Task: estimate the PBEsol+DMFT at 600 K result for spinel MnSc2S4 (double counting: following, kelvin: 600).
Answer: share of the density of states projected onto magnetic ions at the poorer edge of that gap 2 %